DFT results

| Formula | Space group | System | Theory | Remark | Result |
|---|---|---|---|---|---|
| Al<sub>3</sub>Cu<sub>2</sub>Pt<sub>3</sub> | P4mm, tetragonal | cadmium substituting for copper (next to 8 Al and 4 Pt), 1 out of 8 | HSE06 hybrid DFT | - | substitution energy E<sub>sub</sub> 0.69 eV |
| Al<sub>3</sub>Co<sub>3</sub>Ta<sub>2</sub> | P-4m2, tetragonal | - | r2SCAN meta-GGA | - | DOS near E<sub>F</sub> (about ±0.4 eV) 0.645 states/eV per atom; spin polarisation in the vicinity of the Fermi level -24.09 %; maximum site-projected spin moment 1.588 μ_B |
| Ni2AgIn | P-6m2 | - | OFR2 | - | DOS near E<sub>F</sub> (about ±0.4 eV) 0.974 states/eV per atom |
| In<sub>3</sub>AlFe<sub>6</sub>Si<sub>6</sub> | P1, triclinic | - | HSE06 hybrid DFT | - | formation energy per atom 0.26 eV/atom |
| Al<sub>2</sub>ZnPt<sub>3</sub>Zr<sub>3</sub>(010) | Amm2, orthorhombic | 6.1 Å thick layer | DFT (PBEsol) | - | work function 3.88 eV |
| ZrMoSi | Pnma | (001) surface, 16.3 Å film | optB88-vdW | doubtful: it includes the strain energy of another functional's geometry | surface energy γ 2.51 J/m^2 |
| Ru<sub>2</sub>Ag<sub>3</sub>LiO<sub>6</sub>(010) | C2/m, monoclinic | 4.4 Å thick layer | r²SCAN+rVV10 | - | maximum site-projected spin moment 0.455 μ_B |
| Ga<sub>4</sub>Rh(001) | P-42<sub>1</sub>c, tetragonal | 6.5 Å thick layer | r2SCAN meta-GGA | - | work function 4.55 eV |
| Al<sub>3</sub>CoSc<sub>2</sub> | P6<sub>3</sub>/mmc, hexagonal | - | DFT-LDA | - | DOS near E<sub>F</sub> (about ±0.4 eV) 0.785 states/eV per atom |
| Pt<sub>5</sub>Fe<sub>4</sub>(110) | I4/mmm, tetragonal | 22.7 Å thick layer | r²SCAN+rVV10 | - | work function 4.86 eV |
| Ni<sub>2</sub>CoV<sub>2</sub>Si<sub>4</sub>(100) | I4mm, tetragonal | 7.5 Å thick layer | MACE-MPA-0 (machine-learned potential) | - | surface energy γ 1.53 J/m^2 |
| InNiMg | Pnma, orthorhombic | - | SevenNet-l3i5 (machine-learned potential) | - | lowest zone-center optical phonon frequency (negative if imaginary) 33.23 cm^-1 |
| SrLaPSe | R3m | neutral Sr-on-La antisite, 28-atom cell, from the pure elements | MS0 | doubtful: it includes the strain energy of another functional's geometry | formation energy 1.93 eV |
| Al<sub>2</sub>InScN<sub>4</sub> | Pmm2, orthorhombic | lead substituting for aluminum (site 1 of 2), 1 out of 8 | r2SCAN meta-GGA | - | substitution energy E<sub>sub</sub> 7.09 eV |
| AlGaSc<sub>3</sub>N<sub>5</sub> | Imm2, orthorhombic | - | r²SCAN+D3(BJ)-ATM | - | reciprocal of the direction-averaged inverse hole effective mass 0.442 m₀ |
| Bi<sub>2</sub>HgRb<sub>2</sub>Cs<sub>2</sub> | R-3m, rhombohedral | tin substituting for bismuth, 1 out of 8 | HSE06 hybrid DFT | - | substitution energy E<sub>sub</sub> 1.22 eV |
| TiMnF<sub>6</sub>(001) | Fm-3m, cubic | 11.9 Å thick layer | r²SCAN+rVV10 | - | surface energy γ 0.39 J/m^2 |
| Zr6N6TeS2 | P-31m | - | DFT (PBEsol) | doubtful: the gap is so narrow that the bands may be inverted | CBM effective mass 0.41 m₀ |
| AuBaGe | P6<sub>3</sub>/mmc, hexagonal | - | HSE06 hybrid DFT | - | DOS near E<sub>F</sub> (about ±0.4 eV) 0.635 states/eV per atom |
| Ti3VN4 | Pm-3m | - | DFT (PBEsol) | - | computed VBM–CBM gap 0.00 eV |
| B20 AlPt | P2<sub>1</sub>3, cubic | copper substituting for aluminum, 1 out of 16 | MACE-MPA-0 (machine-learned potential) | - | substitution energy E<sub>sub</sub> 1.39 eV |
| B<sub>4</sub>Te<sub>3</sub>SeS<sub>4</sub> | P1, triclinic | - | PET-MAD-S 1.6+D3(BJ) (machine-learned potential) | - | Hill shear modulus 7.72 GPa; aggregate Young's modulus Y (VRH) 19.25 GPa; maximum phonon frequency at Γ (simulation cell) 919.0 cm^-1; ν<sub>H</sub> 0.247 |
| MnTi<sub>2</sub>Zr | P4/mmm, tetragonal | - | PET-OMat-S (machine-learned potential) | - | formation energy per atom -0.13 eV/atom |
| VLuO<sub>4</sub> | C2/c, monoclinic | indium substituting for vanadium, 1 out of 4 | HSE06 hybrid DFT | - | lattice constant a 5.101 Å; cell length c 11.05 Å; average of the 4 shortest interatomic distances from the doping site 2.055 Å; change in cell volume per atom 5.308 % |